Relaxed structures from a DFT study of interstitial O near the interface of amorphous Al2O3 on amorphous SiO2

They can include metastable forms and reference structures, such as a clean host or a free molecule. Learned potentials proposed many of the starting structures, and made any amorphous part.

A periodic cell (Al52O149Si35, charge +2, net moment 2 μB), relaxed in HSE06:
236
Lattice="11 0 0 0 11 0 0 0 24.3453" pbc="T T T"
Al 5.396 1.069 0.021
Al 2.444 2.803 0.026
O 0.866 2.027 0.239
O 3.804 8.97 0.224
Si 6.959 7.454 0.26
O 4.082 2.172 0.416
Si 8.74 5.212 0.415
O 3.044 6.024 0.381
Al 5.873 4.832 0.617
O 2.187 10.742 0.728
Al 10.442 2.897 0.828
Al 0.474 0.435 0.97
Al 9.782 7.779 1.12
O 7.537 4.414 1.221
O 5.921 6.566 1.199
O 8.011 8.326 1.203
O 9.708 1.389 1.369
O 1.708 8.165 1.5
Al 3.682 10.234 1.527
O 9.425 6.076 1.649
O 5.128 0.259 1.669
O 2.5 3.432 1.728
Al 2.305 6.511 1.837
Al 4.092 2.868 2.11
O 5.325 4.065 2.093
O 10.77 3.606 2.424
O 10.431 8.509 2.536
Al 8.517 1.269 2.63
O 0.456 10.868 2.676
O 1.126 5.583 2.814
Al 7.387 9.092 2.779
Al 1.182 9.227 2.838
O 7.502 10.845 2.801
Al 5.299 6.845 2.898
O 7.065 2.279 3.043
Al 7.008 4.143 3.009
Al 10.227 5.221 2.972
O 5.787 8.49 2.978
Al 1.455 3.741 3.07
O 2.997 9.927 3.125
Al 5.887 0.881 3.18
O 3.545 6.586 3.204
O 4.297 1.969 3.628
O 8.608 4.404 3.86
O 6.171 5.622 3.903
O 1.43 2.073 4.012
Al 0.184 0.842 4.082
O 9.483 1.437 4.149
O 8.342 8.346 4.05
Al 10.144 8.006 4.246
O 2.696 4.083 4.361
O 10.119 6.272 4.372
O 0.919 8.533 4.451
Al 3.785 10.342 4.624
O 5.486 10.87 4.596
Al 2.949 5.773 4.717
Al 2.999 2.36 4.974
O 0.162 4.049 5.181
Al 9.027 5.281 5.402
O 0.176 10.789 5.528
O 2.905 0.57 5.599
O 3.487 8.845 5.563
Al 8.796 1.97 5.675
Al 6.016 5.913 5.707
Al 7.686 8.131 5.685
O 0.11 3.007 5.759
O 4.241 5.712 5.883
O 7.768 6.336 5.944
Al 1.835 8.294 5.899
Al 6.521 0.005 6.046
O 1.782 6.53 5.979
O 7.039 1.704 6.053
O 5.952 7.753 6.101
O 9.827 8.363 6.14
O 7.89 9.913 6.065
O 8.688 3.603 6.482
Al 1.549 0.055 6.61
Al 9.615 10.201 6.559
O 3.101 3.068 6.834
Al 4.678 8.662 6.838
O 9.476 0.973 6.872
O 5.949 4.403 6.851
O 10.028 5.647 6.909
O 5.447 10.221 7.109
Al 7.049 3.113 7.169
Al 4.135 4.55 7.341
O 1.684 9.419 7.347
Al 9.975 7.286 7.549
Al 1.44 5.803 7.613
O 1.058 1.222 7.791
Al 9.973 4.143 7.915
O 0.8 4.168 7.863
Al 1.863 2.77 8.213
O 3.062 5.75 8.24
O 9.834 10.067 8.327
Al 10.353 0.886 8.505
O 0.458 7.042 8.474
O 4.094 8.818 8.493
O 8.64 7.637 8.614
O 9.89 2.587 8.788
O 6.983 2.76 8.866
Al 5.665 9.944 8.88
Al 2.494 9.354 9.008
O 7.282 10.81 8.966
O 4.351 4.005 9.109
O 8.895 4.775 9.212
Al 8.312 9.383 9.374
Al 8.011 6.234 9.538
O 4.973 0.428 9.564
Al 5.94 3.921 9.743
O 6.504 8.573 9.722
O 6.376 5.638 9.83
O 1.808 2.67 9.986
O 2.459 10.811 9.955
Al 6.641 1.083 10.147
Al 3.374 5.252 10.055
Al 8.996 3.174 10.206
O 2.061 8.121 10.235
O 10.867 0.625 10.308
O 1.584 5.394 10.332
Al 0.747 6.927 10.261
O 8.435 1.484 10.729
Al 1.605 1.12 10.885
O 4.236 6.742 10.851
O 8.939 9.87 10.933
Al 6.089 7.332 10.984
Al 4.143 10.886 11.029
O 6.011 2.729 11.067
O 7.989 6.891 11.148
Si 9.524 0.306 11.237
O 10.357 3.869 11.197
O 10.489 7.361 11.301
Al 1.309 3.871 11.393
Si 3.19 7.878 11.467
O 3.329 4.189 11.645
O 3.967 9.239 11.582
O 5.965 0.187 11.69
O 8.058 3.868 11.941
O 3.143 0.926 12.038
Si 9.198 7.153 12.225
O 0.943 2.131 12.337
Si 6.66 3.161 12.509
Si 9.61 4.285 12.604
O 2.268 7.254 12.621
O 6.132 7.919 12.619
O 9.903 0.607 12.765
O 0.979 4.844 12.851
O 5.579 4.189 13.137
O 9.396 5.777 13.076
Si 3.926 4.128 13.176
Si 6.272 0.377 13.279
O 8.7 8.234 13.283
Si 10.748 1.825 13.441
O 6.982 1.86 13.395
Si 3.43 1.148 13.649
Si 1.833 5.984 13.595
O 9.855 3.154 13.689
Si 7.14 8.517 13.714
O 3.488 2.739 13.889
O 7.089 10.15 13.874
O 4.845 0.483 14.011
O 3.277 5.338 14.031
O 2.364 0.312 14.487
O 0.892 6.574 14.743
O 0.126 1.412 14.926
O 6.845 7.821 15.13
Si 1.25 0.513 15.639
O 0.652 10.122 16.121
Si 0.123 6.493 16.16
O 9.954 5.368 16.302
O 10.435 7.918 16.48
Si 6.901 7.817 16.739
O 1.883 1.3 16.86
O 7.251 9.37 17.143
O 1.27 6.188 17.228
Si 10.851 9.276 17.238
O 7.883 6.642 17.255
O 5.492 7.294 17.323
O 8.169 1.179 17.476
Si 8.908 5.447 17.562
O 1.795 3.679 17.811
O 8.226 3.96 17.787
O 9.601 10.077 17.835
Si 8.075 10.564 17.9
O 3.275 8.298 17.977
Si 1.969 2.143 18.207
Si 1.958 5.207 18.283
O 3.513 5.653 18.298
Si 4.294 7.085 18.347
Si 8.097 2.487 18.489
O 0.77 8.967 18.515
O 9.752 5.977 18.847
O 3.42 1.897 18.875
Si 2.267 8.936 19.06
O 0.886 1.569 19.295
O 6.711 2.209 19.32
O 2.742 10.414 19.44
O 7.378 10.641 19.364
O 9.246 2.438 19.658
O 1.157 5.314 19.695
O 4.763 7.199 19.91
Si 3.468 0.731 19.995
Si 6.521 0.793 20.11
Si 10.665 5.749 20.16
O 4.983 0.397 20.29
O 2.333 7.968 20.351
Si 0.952 1.339 20.908
O 9.83 4.672 21.007
Si 9.653 3.103 21.084
Si 3.678 7.467 21.09
O 10.806 6.941 21.214
O 2.549 1.251 21.266
O 0.276 0.017 21.56
O 7.023 0.824 21.623
O 0.089 2.525 21.573
O 3.404 6.215 22.044
O 4.24 8.708 21.958
O 8.514 2.847 22.206
O 9.802 9.03 22.221
Si 10.877 7.828 22.528
Si 10.275 10.473 22.705
Si 7.878 1.485 22.78
O 1.375 8.35 22.857
O 9.1 0.479 23.1
O 2.5 3.994 23.175
Si 3.466 5.268 23.343
Si 4.843 9.25 23.306
O 5.023 10.816 23.296
O 5.014 4.779 23.528
O 6.223 8.444 23.632
O 7.821 6.26 23.894
O 10.354 7.227 23.953
O 6.964 1.732 24.095
O 9.77 4.156 24.218
O 10.992 10.181 24.182
Al 1.883 9.111 24.292

A periodic cell (Al52O148Si35), relaxed in r2SCAN:
235
Lattice="11 0 0 0 11 0 0 0 24.3453" pbc="T T T"
Al 5.352 1.068 0.081
O 0.873 1.966 0.19
Al 2.401 2.825 0.175
Si 6.973 7.397 0.305
O 3.924 8.883 0.26
O 3.016 6.024 0.417
O 4.04 2.172 0.527
Si 8.742 5.139 0.558
O 2.124 10.521 0.644
Al 5.859 4.795 0.728
Al 0.422 0.351 0.837
Al 10.436 2.857 0.771
O 9.624 1.357 1.184
O 5.897 6.547 1.228
Al 9.765 7.689 1.214
O 8.008 8.259 1.259
O 7.513 4.386 1.365
Al 3.66 10.191 1.537
O 1.766 8.052 1.578
O 5.09 0.198 1.665
O 9.497 5.977 1.759
O 2.386 3.37 1.9
Al 2.335 6.4 1.953
O 5.239 4.089 2.204
Al 4.007 2.88 2.257
O 10.779 3.579 2.316
Al 8.488 1.251 2.511
O 10.44 8.562 2.524
O 0.497 10.891 2.581
O 7.485 10.822 2.697
Al 7.352 9.097 2.794
Al 1.188 9.228 2.815
O 6.992 2.216 2.908
O 1.193 5.535 2.988
Al 5.33 6.84 2.958
O 5.742 8.506 2.956
Al 10.414 5.132 3.147
O 2.983 9.937 3.134
Al 5.888 0.83 3.166
Al 6.912 4.051 3.158
O 3.596 6.531 3.251
Al 1.318 3.634 3.379
O 4.296 1.892 3.682
O 9.537 1.441 3.939
Al 0.186 0.817 4.018
O 6.237 5.666 3.952
O 8.323 8.435 4.067
O 1.431 2.008 4.219
Al 10.12 8.08 4.246
O 8.297 4.044 4.265
O 9.949 6.368 4.277
O 2.778 4.012 4.445
O 0.935 8.527 4.427
Al 3.834 10.327 4.625
O 5.532 10.819 4.579
O 10.669 3.999 4.787
Al 3.016 5.708 4.763
Al 3.054 2.315 5.089
Al 9.382 2.705 5.22
Al 9.236 5.262 5.47
O 3.555 8.807 5.533
O 0.186 10.762 5.455
O 2.974 0.511 5.654
Al 7.791 8.193 5.748
Al 6.168 5.919 5.785
Al 1.894 8.287 5.846
O 4.341 5.712 5.908
O 1.85 6.536 5.934
O 7.933 6.373 6.016
Al 6.508 0.14 6.071
O 9.807 8.475 6.108
O 7.879 10.033 6.056
O 6.782 1.816 6.197
O 6.056 7.757 6.162
Al 9.562 10.509 6.386
Al 1.541 0.044 6.562
O 9.601 1.338 6.557
O 8.81 3.791 6.653
Al 4.735 8.652 6.828
O 3.23 3.032 6.891
O 10.301 5.798 6.923
O 6.065 4.491 6.999
O 5.462 10.226 7.097
Al 7.205 3.149 7.177
O 1.696 9.41 7.3
Al 4.209 4.575 7.363
Al 1.351 5.81 7.511
Al 10.055 7.433 7.52
O 1.106 1.243 7.736
O 0.854 4.124 7.76
Al 10.066 4.23 7.902
Al 1.924 2.78 8.165
O 2.991 5.701 8.22
O 9.773 10.341 8.164
Al 10.361 1.068 8.318
O 0.531 7.173 8.482
O 4.104 8.815 8.482
O 8.716 7.792 8.595
O 9.944 2.682 8.802
Al 5.664 9.996 8.851
O 7.23 2.972 8.975
Al 2.49 9.332 8.963
O 7.267 10.904 8.963
O 4.425 4.083 9.15
O 9.051 4.954 9.22
Al 8.349 9.515 9.286
Al 8.096 6.364 9.508
O 4.97 0.47 9.572
Al 6.023 4.034 9.746
O 6.515 8.642 9.715
O 6.462 5.749 9.86
O 2.468 10.794 9.932
O 1.833 2.702 9.952
Al 3.346 5.264 10.029
Al 8.912 3.239 10.102
O 10.89 0.691 10.241
Al 6.642 1.107 10.195
Al 0.762 6.967 10.246
O 1.554 5.415 10.345
O 2.095 8.144 10.265
O 8.433 1.531 10.75
Al 1.597 1.143 10.816
O 4.254 6.748 10.852
O 9 9.916 10.856
Al 6.134 7.373 10.965
Al 4.117 10.879 10.998
O 5.979 2.755 11.051
O 8.067 7.012 11.129
Si 9.564 0.367 11.168
O 10.298 3.873 11.195
Al 1.266 3.89 11.374
O 10.578 7.418 11.378
Si 3.221 7.887 11.481
O 3.997 9.252 11.63
O 5.969 0.187 11.698
O 3.292 4.196 11.654
O 3.133 0.937 12.006
O 7.98 3.933 11.963
Si 9.247 7.203 12.239
O 0.945 2.167 12.312
Si 6.612 3.171 12.505
Si 9.539 4.298 12.581
O 6.176 7.903 12.645
O 9.932 0.613 12.723
O 2.32 7.268 12.662
O 0.971 4.861 12.855
O 9.388 5.8 13.073
Si 3.874 4.107 13.18
O 5.525 4.171 13.168
Si 6.254 0.382 13.284
O 8.738 8.268 13.325
O 6.952 1.873 13.402
Si 10.739 1.854 13.4
Si 3.393 1.125 13.618
Si 1.833 5.99 13.593
O 9.818 3.165 13.671
Si 7.17 8.532 13.74
O 3.427 2.714 13.9
O 7.08 10.166 13.904
O 4.815 0.477 14.008
O 3.254 5.313 14.07
O 2.316 0.246 14.422
O 0.905 6.588 14.76
O 0.122 1.437 14.897
O 6.887 7.878 15.195
Si 1.231 0.507 15.593
Si 0.133 6.498 16.168
O 0.586 10.168 16.174
O 9.963 5.374 16.328
O 10.421 7.92 16.473
O 1.96 1.29 16.77
Si 6.9 7.816 16.804
O 1.261 6.18 17.263
O 7.911 6.66 17.319
O 5.497 7.21 17.345
Si 10.818 9.262 17.27
O 7.185 9.361 17.316
O 8.201 1.147 17.487
Si 8.945 5.462 17.607
O 1.708 3.633 17.757
O 8.283 3.961 17.81
O 3.232 8.141 17.947
O 9.568 10.013 17.936
Si 8.063 10.566 18.015
Si 1.92 2.095 18.146
Si 1.926 5.14 18.283
O 3.503 5.534 18.311
Si 4.284 6.972 18.355
Si 8.077 2.48 18.472
O 0.744 8.878 18.524
O 3.341 1.9 18.895
O 9.791 5.995 18.895
Si 2.258 8.845 19.019
O 6.589 2.259 19.123
O 0.811 1.441 19.161
O 2.766 10.345 19.218
O 7.416 10.773 19.504
O 9.129 2.357 19.725
O 1.147 5.202 19.71
Si 3.406 0.637 19.913
O 4.738 7.127 19.921
Si 6.416 0.936 20.071
O 4.937 0.326 20.172
Si 10.669 5.658 20.223
O 2.346 7.97 20.376
Si 0.851 1.248 20.796
O 9.71 4.603 20.981
Si 9.684 3.022 21.11
Si 3.682 7.437 21.125
O 2.425 0.997 21.183
O 10.915 0.086 21.406
O 0.228 2.604 21.396
O 10.937 6.734 21.364
O 6.687 1.378 21.575
O 4.275 8.679 21.98
O 3.414 6.187 22.091
O 9.845 8.865 22.074
O 8.792 2.587 22.376
Si 10.92 7.758 22.59
Si 10.016 10.378 22.571
O 8.557 0.033 22.777
Si 7.746 1.427 22.77
O 1.418 8.307 22.887
O 2.501 3.967 23.261
Si 4.932 9.216 23.321
O 5.084 10.789 23.311
Si 3.473 5.238 23.407
O 5.021 4.755 23.609
O 6.296 8.376 23.605
O 7.858 6.196 23.991
O 10.392 7.251 24.036
O 10.721 10.292 24.021
O 6.923 1.73 24.131
O 9.725 4.138 24.204
Al 2.093 8.826 24.342

A periodic cell (Al104O297Si70, charge +2, net moment 2 μB), relaxed in HSE06:
471
Lattice="11 11 0 -11 11 0 0 0 24.3453" pbc="T T T"
Al 2.109 8.887 0.015
Al 2.447 2.85 0.06
Al -5.602 12.071 0.053
Al 5.381 12.057 0.106
Al 2.466 13.852 0.096
O 0.904 2.02 0.267
O 3.009 6.131 0.32
Si -3.992 7.47 0.301
Si 7.023 7.465 0.256
O 3.935 8.924 0.299
O -7.086 8.961 0.251
O 0.921 13.033 0.307
Si -2.231 5.215 0.432
O -6.943 13.146 0.435
Si -2.162 16.26 0.44
O 3.024 17.097 0.382
O 4.083 13.184 0.474
Al -5.038 15.841 0.588
Al 5.889 15.863 0.642
O -8.848 10.619 0.672
O 2.146 10.577 0.693
Al -0.537 2.9 0.837
Al -10.545 11.402 0.922
Al 0.478 11.394 0.899
Al -0.512 13.925 0.877
Al -1.175 18.84 1.149
O -3.455 4.408 1.187
O -5.034 6.588 1.241
O 5.979 6.573 1.176
Al -1.212 7.801 1.185
O 8.05 8.358 1.197
O -3.375 15.43 1.207
O -1.35 1.419 1.288
O -2.976 8.351 1.262
O -1.333 12.452 1.331
Al -7.306 10.27 1.522
O -1.534 6.089 1.642
O 1.777 8.12 1.592
Al 3.672 10.225 1.584
O 1.769 19.139 1.565
O 2.561 3.568 1.716
O -5.845 11.256 1.679
O 5.087 11.269 1.737
O -1.536 17.136 1.691
O 2.549 14.508 1.779
Al 2.34 6.448 1.875
Al 2.359 17.494 1.912
Al -6.876 13.924 2.103
O -5.601 15.077 2.052
O 5.345 15.113 2.126
Al 4.128 13.899 2.174
O -0.167 3.583 2.414
O -0.183 14.63 2.47
O -0.527 19.58 2.549
O -0.546 8.539 2.58
O -10.513 10.928 2.649
O 0.468 10.912 2.647
Al -2.461 12.288 2.635
Al 8.502 12.276 2.598
O 1.15 5.576 2.838
Al 7.388 9.126 2.762
O -3.48 10.868 2.825
O 7.46 10.866 2.756
Al 1.22 20.297 2.836
Al 5.342 6.841 2.886
O 5.799 8.495 2.935
Al -3.588 9.108 2.873
Al 1.175 9.241 2.868
O 1.159 16.602 2.867
Al -3.947 4.141 3.024
Al -0.737 5.199 2.964
Al -5.623 6.843 2.974
O -5.191 8.502 3.037
Al -3.924 15.165 2.999
Al -0.723 16.265 3.005
Al 1.485 3.721 3.111
O -7.963 9.957 3.11
O -3.887 13.311 3.082
O 7.051 13.287 3.063
Al 1.499 14.773 3.136
O 3.6 6.55 3.197
O 2.98 9.982 3.178
Al -5.084 11.913 3.205
O 3.616 17.568 3.243
Al 5.898 11.877 3.263
O -6.614 13.005 3.586
O -2.317 4.448 3.689
O 4.323 12.986 3.679
O 1.613 2.039 3.856
O -2.333 15.457 3.867
O -4.731 16.642 3.869
Al 0.246 0.982 4.043
O -4.756 5.622 3.984
O 8.357 8.43 4.045
O -2.626 8.363 4.122
Al 0.217 11.889 4.069
O 9.488 12.356 4.061
O -1.488 12.481 4.146
O 1.481 13.111 4.053
O -0.838 6.251 4.348
Al -0.831 7.979 4.316
Al -0.827 19.105 4.268
O 2.681 4.106 4.391
O 2.77 15.121 4.411
O -0.86 17.364 4.37
O 0.939 8.533 4.48
O 0.969 19.619 4.457
Al -7.155 10.329 4.615
O -5.467 10.91 4.647
Al 2.954 5.784 4.737
Al 3.785 10.384 4.683
O 5.496 10.851 4.685
Al 3.056 16.803 4.793
Al -7.911 13.361 4.926
Al 3.059 13.399 5.035
O 0.215 15.142 5.182
Al -1.918 5.175 5.347
Al -1.954 16.374 5.396
O -0.132 3.089 5.519
O -7.431 8.816 5.526
O 0.238 10.829 5.516
O -10.819 10.948 5.528
O -8.061 11.532 5.542
Al -1.665 2.291 5.553
O 3.454 8.92 5.628
Al 7.632 8.253 5.651
O 2.943 11.63 5.673
Al -2.214 13.045 5.66
Al -4.92 16.948 5.67
O 4.329 5.628 5.776
Al -4.85 5.945 5.807
O 0.13 14.097 5.751
Al -3.097 8.165 5.851
Al 1.894 19.344 5.887
O -3.046 6.339 6.048
O 5.899 7.755 5.968
Al 1.795 8.348 5.965
O 4.316 16.838 5.981
O -3.184 17.467 5.962
O 1.835 17.574 5.999
O -2.66 3.629 6.075
O 1.968 6.614 6.107
O -3.013 10.012 6.103
O 7.908 10.002 6.091
Al -4.444 11.025 6.122
O -1.092 19.508 6.116
O -4.882 7.762 6.18
O -1.148 8.328 6.191
Al 6.456 11.032 6.23
O -3.942 12.753 6.169
Al -1.277 10.245 6.54
Al 9.634 10.41 6.481
O -2.295 14.694 6.464
Al -9.413 11.134 6.583
O 6.495 12.674 6.576
O -7.476 13.905 6.628
O -0.704 5.412 6.704
Al 1.565 11.122 6.654
Al -6.256 8.608 6.808
O -1.459 12.081 6.835
Al 4.643 8.573 6.865
O 9.375 12.16 6.888
O 3.127 14.156 6.875
O -4.911 15.529 6.909
O -0.939 16.748 6.879
Al -0.011 3.863 7.047
O 5.969 15.525 6.981
Al 4.29 4.502 7.213
O -5.453 10.138 7.19
Al 7.056 14.164 7.156
O -9.284 9.478 7.306
O 5.62 9.955 7.272
Al -3.876 14.2 7.277
O 1.658 9.492 7.399
Al 4.22 15.589 7.434
Al -0.961 18.386 7.468
Al 1.443 16.826 7.6
O 1.274 1.388 7.745
O 1.574 4.206 7.653
Al -1.202 6.793 7.699
Al 1.839 5.927 7.809
O 1.057 12.357 7.763
O 0.713 15.236 7.888
Al -1.146 15.313 7.959
Al 2.507 2.766 8.245
O 10.078 10.324 8.222
Al 1.852 13.889 8.163
O 3.553 5.882 8.264
O -0.959 10.304 8.302
O 3.021 16.631 8.321
Al -0.487 1.226 8.393
O -0.798 3.039 8.42
O -2.386 7.995 8.45
O -6.963 8.713 8.429
O 0.495 18.105 8.442
O 0.471 6.913 8.48
O 4.006 8.727 8.526
Al -0.637 12.121 8.471
O -2.175 18.868 8.632
O -2.13 5.637 8.822
O -1.279 13.76 8.826
Al -5.289 9.644 8.95
O 7.434 14.286 8.904
O -6.853 14.595 8.9
Al -8.522 9.32 8.974
Al 2.451 9.365 9.042
Al 5.744 9.497 9.005
O -4.004 13.848 8.977
O -2.409 16.038 9.059
O -3.7 10.512 9.173
O 4.488 15.019 9.236
Al -2.233 9.549 9.275
Al 8.928 9.54 9.324
Al -1.952 3.974 9.362
O 7.341 10.239 9.386
Al -3.226 17.619 9.378
Al -3.337 6.787 9.463
O 6.289 7.742 9.491
O -4.755 8.062 9.663
O -5.987 11.122 9.677
O 5.117 11.068 9.684
O 2.477 10.863 9.946
O 1.804 13.723 9.926
Al -5.373 14.537 9.865
Al 6.095 14.899 9.915
O 1.981 2.647 9.956
Al 3.724 5.375 10.05
O -8.559 10.743 9.99
Al 3.345 16.152 10.123
O -0.12 0.94 10.193
O 1.819 5.402 10.151
O -4.563 5.581 10.224
Al -2.328 14.309 10.203
Al 0.663 17.924 10.228
Al 0.755 6.84 10.258
O 1.961 8.178 10.309
O -0.117 11.808 10.287
O -5.374 16.242 10.26
O 2.006 19.099 10.258
Al -4.365 11.737 10.374
O 1.531 16.416 10.371
Al 6.699 11.62 10.482
O -2.624 12.383 10.719
Al -9.368 12.153 10.83
Al 1.605 12.18 10.848
O 9.568 9.8 10.897
O -1.785 9.864 10.917
O 8.333 12.159 10.851
O -1.338 4.063 10.963
O 4.115 17.595 11.023
O 4.057 6.857 11.067
Al 5.893 6.932 11.147
O -2.987 7.156 11.142
Al -6.911 10.715 11.115
Al 4.065 10.843 11.073
O -5.211 13.329 11.144
O 6.065 13.558 11.111
O -0.753 14.99 11.107
O -3.217 17.675 11.13
Al -4.981 7.117 11.228
Si -1.415 11.368 11.225
Si 9.68 11.364 11.216
O -0.684 18.179 11.227
Al 1.669 3.889 11.296
O -0.447 7.369 11.315
Al 1.191 14.857 11.271
Si 3.077 18.781 11.509
O 3.482 4.131 11.617
Si 3.008 7.97 11.62
O -7.103 9.097 11.718
O -3.215 14.776 11.701
O 3.04 15.076 11.741
O 3.76 9.322 11.819
O -5.048 10.882 11.849
O 5.794 11.025 11.93
O -7.879 11.826 12.085
O 3.08 11.956 12.057
Si -1.994 18.056 12.149
O 1.026 2.311 12.202
Si -1.77 7.2 12.205
O 0.872 13.229 12.29
Si -1.818 4.311 12.481
Si -4.393 13.991 12.455
O -3.414 4.07 12.574
O 1.072 4.917 12.589
O 6.015 7.774 12.693
O 10.18 11.647 12.72
Si 6.422 14.007 12.671
Si -0.987 15.476 12.659
O 2.086 18.208 12.652
O 2.137 7.36 12.807
O -4.868 7.774 12.837
O -1.074 11.623 12.771
O 0.671 15.889 12.835
O -1.62 5.803 13.007
O -1.798 16.756 13.106
O -2.453 19.235 13.13
Si 3.941 4.053 13.204
O -5.428 15.002 13.205
Si -0.153 2.007 13.319
O -2.253 8.252 13.335
Si 3.576 14.928 13.282
O 5.177 14.867 13.252
Si -4.747 11.258 13.405
O -4.001 12.72 13.388
Si -0.307 12.889 13.415
O -1.153 3.233 13.457
Si 6.066 11.264 13.508
Si 1.794 5.943 13.568
O 6.79 12.719 13.579
O -1.225 14.207 13.591
Si 1.629 16.998 13.634
Si 3.205 12.027 13.705
Si -7.606 12.087 13.69
Si -3.795 8.434 13.848
Si 7.037 8.41 13.755
O -7.608 13.688 13.897
O 3.26 5.296 13.986
O 3.058 13.599 14.048
O 6.878 10.015 14.064
O -3.951 10.057 14.076
O -6.184 11.467 14.105
O 2.949 16.192 14.096
O 4.615 11.432 14.19
O 2.089 11.118 14.409
O -8.684 11.25 14.53
O 0.263 1.701 14.837
O 0.825 6.317 14.782
O 0.691 17.583 14.763
O 0.068 12.55 14.924
O 6.945 7.712 15.204
O -3.98 7.773 15.305
Si 1.085 11.515 15.621
Si -9.839 11.612 15.604
O 0.342 21.317 16.073
Si 0.071 6.429 16.192
O 0.351 10.244 16.21
Si 0.009 17.55 16.227
O -1.136 5.364 16.41
O -0.575 7.895 16.434
O -1.145 16.424 16.367
O -0.647 18.993 16.501
Si 6.871 7.804 16.811
O 1.888 12.28 16.764
Si -4.116 7.808 16.9
O -9.161 12.259 16.888
O 7.169 9.369 17.25
Si -0.249 20.37 17.241
O 1.205 6.181 17.297
O -5.554 7.202 17.323
O 5.428 7.27 17.29
Si -0.276 9.226 17.288
O 1.192 17.223 17.25
O -3.92 9.375 17.386
O -3.183 17.657 17.444
O -3.131 6.695 17.534
O 8.134 12.173 17.548
O -2.789 12.122 17.58
Si -2.108 5.47 17.714
O 1.699 14.677 17.71
Si -2.138 16.463 17.664
O 1.71 3.66 17.788
O -2.752 14.95 17.847
O -2.793 3.983 17.913
O 3.197 8.214 17.933
O -7.754 8.256 17.954
O -1.536 9.889 18.021
O 9.511 10.044 17.995
Si 7.998 10.571 18.015
Si -2.998 10.539 18.092
Si 1.893 13.139 18.112
Si 1.892 2.133 18.216
Si 1.918 5.17 18.305
O 3.482 5.599 18.305
Si -6.758 7.033 18.347
Si 4.245 7.041 18.33
Si 1.879 16.181 18.26
O 3.436 16.615 18.291
O 0.78 20.033 18.421
O 0.713 8.894 18.504
Si -2.941 13.476 18.526
Si 8.032 13.493 18.551
O 3.322 12.932 18.837
O -7.663 12.939 18.916
O -1.252 17.002 18.916
O -1.196 5.985 18.957
Si -8.747 8.948 19.015
Si 2.221 8.907 19.005
O 2.684 10.418 19.221
O 0.784 12.554 19.168
O -4.431 13.264 19.16
O 0.805 1.557 19.299
O 6.575 13.253 19.254
O -8.268 10.427 19.352
O 7.319 10.717 19.488
O -3.63 10.777 19.581
O 1.106 16.224 19.69
O -1.881 2.395 19.778
O 1.18 5.235 19.753
O -1.907 13.42 19.8
O -6.294 7.169 19.909
O 4.731 7.216 19.883
Si 3.365 11.701 19.89
Si -7.6 11.73 19.989
Si 6.38 11.886 20.12
Si -4.599 11.966 20.132
O 4.874 11.357 20.197
Si -0.35 16.71 20.225
Si -0.291 5.7 20.264
O -6.083 11.392 20.267
O 2.313 19.024 20.344
O 2.341 8.047 20.367
Si 0.842 12.344 20.794
Si 0.87 1.3 20.913
O -1.285 15.687 21.046
O -1.205 4.645 21.059
Si -7.355 7.489 21.098
Si 3.679 7.499 21.09
Si -1.384 3.079 21.17
O 2.418 12.117 21.164
Si -1.337 14.107 21.162
O -8.537 12.167 21.268
O -0.076 17.848 21.306
O -0.044 6.824 21.365
O -0.043 11.158 21.429
O 0.197 13.667 21.44
O -10.876 11.008 21.527
O 0.079 2.521 21.597
O 6.704 12.172 21.648
O -4.295 12.444 21.62
O 3.409 6.224 22.013
O -6.745 8.704 21.979
O 4.267 8.7 22.002
O -1.134 8.965 22.096
O 3.356 17.24 22.053
O -1.188 19.933 22.178
O -2.446 2.815 22.355
O -2.236 13.731 22.449
Si -0.051 7.856 22.576
Si -0.943 10.472 22.595
Si -0.077 18.81 22.573
Si 10.126 10.425 22.667
O -2.384 11.154 22.803
Si -3.232 12.516 22.802
Si 7.752 12.494 22.8
O 1.434 8.422 22.89
O 8.786 11.27 22.861
O 1.404 19.385 22.889
O 2.526 4.016 23.181
O 2.519 15.016 23.218
Si 3.474 5.303 23.338
Si -6.073 9.243 23.305
Si 4.917 9.241 23.335
O -5.881 10.808 23.294
O 5.046 10.808 23.351
Si 3.461 16.309 23.368
O -5.976 15.825 23.543
O -4.713 8.416 23.612
O 6.306 8.438 23.591
O 5.014 15.848 23.555
O -3.119 6.298 23.916
O -3.103 17.276 23.893
O -0.573 7.348 24.022
O -0.582 18.235 24.007
O -0.268 10.393 24.065
O -1.169 4.193 24.231
O 6.944 12.717 24.181
O -4.048 12.776 24.175
O -0.242 21.258 24.163
Al -8.926 8.94 24.336
O -1.085 15.243 24.268
